Simulation summary

HSE predicts that the Ga2Al3PAs4 (100) surface [Imm2] (8.0 Å film) has a mean distance to the nearest neighbour of 2.409 Å, a distance between the film's outermost nuclei of 6.606 Å and a shortest distance between two atoms of 2.335 Å.